{"formula": "the reaction Rh(MeCp)(chd)* → Rh(cyclo[C(CH2)CHCHCHCH])(chd)* + H* on Rh(111) precovered with 7.6 O per nm²", "case": "1.57 nm² cell, chd: 1,3-cyclohexadiene", "xc": "harmonic transition-state theory on rev-vdW-DF2", "remark": "this method missed its lab check on clean surfaces' barriers; includes a transfer of charge that depends on the cell, and is probably overstated; the layer has a lower arrangement that the search missed; the barrier may be too high, as the path starts above the reactants' lowest state; the layer rearranges into a higher form than its reference, and a lower one may exist; the search may have missed a lower arrangement of the layer; may be too fast, as any rise to the separated fragments isn't counted", "base-10 logarithm of the forward reaction rate constant in s⁻¹ at 200 °C": 4.5, "base-10 logarithm of the forward reaction rate constant in s⁻¹ at 300 °C": 5.8, "base-10 logarithm of the forward reaction rate constant in s⁻¹ at 400 °C": 6.8}
{"formula": "reaction Ru(CH2CHCHCH2)(PhEt)* → Ru(PhEt)* + CH2CHCHCH2* on Ru(0001) precovered with 7.5 NH per nm²", "case": "1.59 nm² cell, PhEt: ethylbenzene", "xc": "harmonic transition-state theory on optB88-vdW//rev-vdW-DF2", "remark": "the same calculation in rev-vdW-DF2 missed its lab check on clean surfaces' barriers; an adsorbate's ring lies on the surface, and has nearly left its metal; the layer has a lower arrangement that the search missed; the barrier may be far too high, as the path may not begin at the reactant's lowest pose; a lower path may have been missed; only an estimate, as no saddle converged; may be too fast, as any rise to the separated fragments isn't counted", "base-10 logarithm of the forward reaction rate constant in s⁻¹ at 200 °C": -1.4, "base-10 logarithm of the forward reaction rate constant in s⁻¹ at 300 °C": 1.7, "base-10 logarithm of the forward reaction rate constant in s⁻¹ at 400 °C": 3.9}
{"formula": "Ir(CH₂CHCH₂)(CO)₃* dissociation to Ir(CH₂CHCH)(CO)₃* + H* on NH/Ir(111) with 5.6 NH species/nm²", "case": "1.61 nm² cell", "xc": "harmonic transition-state theory on optB88-vdW//rev-vdW-DF2", "remark": "the same calculation in rev-vdW-DF2 missed its lab check on clean surfaces' barriers; a bond is so stretched that an adsorbate may be little more than its pieces; a ligand is bound by another atom than usual; the layer rearranges into a higher form than its reference, and a lower one may exist; an adsorbed state may be short-lived; the layer has a lower arrangement that the search missed; the barrier may be far too high, as the path may not begin at the reactant's lowest pose; the search may have missed a lower arrangement of the layer; may be too fast, as any rise to the separated fragments isn't counted", "base-10 logarithm of the forward reaction rate constant in s⁻¹ at 200 °C": 6.2, "base-10 logarithm of the forward reaction rate constant in s⁻¹ at 300 °C": 7.5, "base-10 logarithm of the forward reaction rate constant in s⁻¹ at 400 °C": 8.4}